formula & space group & method & minimum direct band gap (evGW0) [eV] \\
\hline
monoclinic Al$_{2}$Ga$_{4}$S$_{3}$Te$_{3}$ & Cm & evGW0 from r2SCAN & 2.02 \\
hexagonal molybdenum(IV) sulfide (MoS$_{2}$) & P$\bar{6}$m2 & evGW0 from r2SCAN & 2.17 \\
triclinic Ca$_{2}$LaMg$_{2}$O$_{12}$Ta$_{2}$Y & P1 & evGW0 from r2SCAN & 7.22 \\
rhombohedral LiN$_{2}$OYZr & R3m & evGW0 from r2SCAN & 4.06 \\
ScIn(BO3)2 & R-3 & evGW0 from r2SCAN & 7.43 \\
orthorhombic magnesium tetraborate (MgB$_{4}$O$_{7}$) & Cmcm & evGW0 from r2SCAN & 10.84 \\